First-principles data

At the RPBE//rev-vdW-DF2 level, the reaction Ru(Me-amd)* + O* → Ru(CH3NC(CH3)NCH2)* + OH* on Ru(10-11) (Me-amd: N,N'-dimethylacetamidinate) (remark: this method puts whole depositions too far uphill) shows an energy of reaction with all species adsorbed separately of -0.04 eV.
According to r2SCAN+rVV10, the etch step *MoCl4 + *Cl → MoCl5(g) (the Mo is an adatom, and takes Cl from the terrace) on Mo(110) with its terrace covered by 3.6 Cl per nm² (1.12 nm² cell) (remark: not checked against measurements; a structure isn't fully relaxed; its electronic state is in doubt) has a reaction energy to the adsorbed product in its lowest form found of 1.14 eV.